MgZnO2 (space group P3m1), -1.5% uniaxial strain along [0001] | PBEsol (remark: without LO-TO splitting) | highest zone-center phonon 539 cm⁻¹
AuCuPb4Sn4 (space group C2) | PBE | lattice constant a 6.815 Å | lattice constant b 11.90 Å | lattice constant c 6.723 Å | density 9.525 g/cm³ | mean distance to the nearest neighbour 2.854 Å | β of the conventional cell 90.15 °
MoNbSe4 (space group P-6m2, hexagonal) | LDA | density of states within about 0.2 eV of the Fermi level 0.474 states/eV per atom
face-centered cubic Au | PBE+D3 | transverse speed of sound in a polycrystal 1.007 km/s | elastic Debye temperature 132.3 K; vs experiment: transverse speed of sound = 1.2 km/s (approximate), Debye temperature = 164 K (calorimetric, low temperature)
HfSn3Se8 (space group R-3m, rhombohedral) | PBE | volume 28 Å³ per atom
GeC (space group Cm, monoclinic) | LAK (remark: doubtful: it includes the strain energy of another functional's geometry) | formation energy 0.9 eV per atom
CoB (space group Pnma), at 5 GPa | r2SCAN | longest distance from Co to its first shell of neighbours 2.117 Å | change in volume -1.465 %
PbZnTiO4 (space group I4mm, tetragonal) | rev-vdW-DF2 (remark: doubtful: the gap is so narrow that the bands may be inverted) | electron effective mass 0.68 electron masses
NiAs-type MoN, +1.5% biaxial strain in the (0001) plane, other dimensions held | PBE | computed band gap 0.0 eV; vs experiment: unstrained MoN (hexagonal, ordered, P63mc): band gap = 0 eV (a metal, no gap)
ZnO (space group P4/nmm, tetragonal) | r2SCAN+rVV10 | lowest optical phonon at the zone centre (negative if imaginary) -209.0 cm⁻¹
CuTlO2 (space group R-3m), at 6 GPa | optB88-vdW | density of states within about 0.2 eV of the Fermi level 0.879 states/eV per atom | mean Fermi velocity 2.450 10⁵ m/s | largest spin moment on one atom 0.000 μB
Pt3NiGe2Si2 (space group Pm, monoclinic), +1.2% uniaxial strain along [010] | PBE | lattice constant a 5.619 Å | lattice constant b 3.653 Å | lattice constant c 6.011 Å | density 11.38 g/cm³ | mean distance to the nearest neighbour 2.424 Å | shortest distance from Ni to its first shell of neighbours 2.430 Å
SnSi2Ge3 (space group C222), +1% biaxial strain in the (001) plane | PBEsol | energy relative to the unstrained cell 1.703 meV/atom | mean in-plane stress, positive in tension 1.194 GPa
Pt3S2Se4 (space group Cm, monoclinic), +1% uniaxial strain along [001] | PBE | density of states within about 0.2 eV of the Fermi level 0.171 states/eV per atom
HfGeSiO6 (space group P2, monoclinic) | r2SCAN | volume 18 Å³ per atom
GeSi2O6 (space group C2, monoclinic), +2% biaxial strain in the (001) plane | rigid-ion Morse (force field) | volume 14 Å³ per atom
NiCuAl2 (space group P4/mmm, tetragonal), +2.4% biaxial strain in the (001) plane | MACE-MPA-0 (machine-learned potential) | volume 13 Å³ per atom
Zr2SSe3 (space group P-3m1, trigonal), P-3m1 order with 25% unlike pairs | PET-OMat-S (machine-learned potential) (remark: doubtful: it includes the strain energy of another functional's geometry) | energy relative to the P3m1 order -0.071 meV/atom
WMo3Ni2Pt2 (space group Pmm2, orthorhombic) | PBEsol | formation energy -0.2 eV per atom
zinc-blende AlP (space group F-43m), -2% biaxial strain in the (110) plane | PBE | density 2.370 g/cm³ | mean distance to the nearest neighbour 2.353 Å | shortest distance from Al to its first shell of neighbours 2.353 Å | longest distance from Al to its first shell of neighbours 2.373 Å | strain normal to the (110) plane 1.327 %; vs experiment: unstrained AlP (F-43m): density = 2.38 g/cm³ (298 K)
Sc6GaN7 (space group C2/m, monoclinic) | PBEsol (remark: without LO-TO splitting) | highest zone-center phonon 649 cm⁻¹
CuSn3O4 (space group P4mm, tetragonal), +0.8% biaxial strain in the (001) plane | PBE+D3(BJ) | density of states within about 0.2 eV of the Fermi level 0.223 states/eV per atom | energy relative to the unstrained cell 1.167 meV/atom | mean in-plane stress, positive in tension 1.502 GPa
ZrSe2 (space group P42/nmc, tetragonal) | GFN1-xTB (tight binding) | computed band gap 0.5 eV; vs experiment: ZrSe2 (1T, P-3m1): band gap = 1.1 eV
AuCuIn2Sn4 (space group P-3m1, trigonal), -1.6% biaxial strain in the (10-10) plane | PBEsol | computed band gap 0.0 eV
AgGaOS (space group P3m1), at 2.5 GPa | PBEsol | density of states within about 0.2 eV of the Fermi level 0.367 states/eV per atom
ThTi2O6 (space group C2/c, monoclinic), -0.5% uniaxial strain along [010] | HSE06 | computed band gap 4.9 eV
PbCdSeTe (space group R3m, rhombohedral), -3% uniaxial strain along [11-20] | r2SCAN | energy relative to the unstrained cell 4.778 meV/atom | uniaxial stress, positive in tension -1.754 GPa
Rb2Mg2SbBi (space group P4mm), -2% uniaxial strain along [001] | r2SCAN+rVV10 | computed band gap 1.2 eV
In4Ga3P6As (space group Cm) | PBEsol | volume 23 Å³ per atom
RuMoP (space group P-62m, hexagonal) | optB88-vdW | density of states at the Fermi level 0.774 states/eV per atom
PbCl2, ultrathin sheet, +1% uniaxial strain along a shortest lattice vector, other dimensions held | RPBE | energy relative to the unstrained cell 0.041 meV/atom | uniaxial stress, positive in tension 0.174 N/m
K4AgAuBi2 (space group C2/m, monoclinic) | r2SCAN | volume 35 Å³ per atom